First-principles data

Pd4ZnCuAl2 in Cmmm / vdW-DF-cx (remark: doubtful: it includes the strain energy of another functional's geometry) / ΔE_f -0.7 eV per atom
rock-salt CdO / DFT (r2SCAN) / ΔE_f -1.3 eV per atom [experimental value: formation enthalpy = -254.6 kJ/mol (cubic, 293 K)]
tetragonal AgLaRu2Ge2 in P4mm, #99 / rMS-RPBEl / ΔE_f -0.5 eV per atom
tetragonal AgH2N in P-42_1m, #113 / SevenNet-l3i5+D3(BJ) (machine-learned potential) / ΔE_f 0.1 eV per atom
tetragonal CuAgZnSiSe4 in I-4, #82 / PET-MAD-S 1.6+D3(BJ) (machine-learned potential) / ΔE_f -0.4 eV per atom
tetragonal ZrCoNiSi2 in I-4m2, #119 / DFT (r2SCAN) / ΔE_f -0.8 eV per atom
SrCa3Cu in Pm-3m / hybrid DFT (HSE06) (remark: doubtful: it includes the strain energy of another functional's geometry) / ΔE_f 0.0 eV per atom
triclinic ordered Zn0.5Hg0.5SnP1.5Sb0.5 in P1, #1 / DFT (r2SCAN) / ΔE_f -0.1 eV per atom
trigonal ordered In1.5Ga0.5NAs in P3m1, #156 / DFT (r2SCAN) / ΔE_f -0.1 eV per atom
hexagonal RuZn2Al6 in P-62m, #189 / rev-vdW-DF2 (remark: doubtful: it includes the strain energy of another functional's geometry) / ΔE_f -0.2 eV per atom
rhombohedral Rb2LuGaCl6 in R-3, #148 / hybrid DFT (HSE06) / ΔE_f -2.0 eV per atom
rhombohedral ordered Sc0.5In0.25Ga0.25N in R-3m, #166 / DFT (r2SCAN) (remark: doubtful: it includes the strain energy of another functional's geometry) / ΔE_f -1.1 eV per atom